First-principles data

| Formula | Symmetry | Method | Maximum PM-phase persistent d-shell moment [Bohr magnetons] | max. d-shell μ$_{inst}$ [Bohr magnetons] | Quasiparticle mass renormalisation |
|---|---|---|---|---|---|
| Ti$_{2}$S | P-3m1 | PBEsol+DMFT | 0.085 | 1.625 | 1.190 |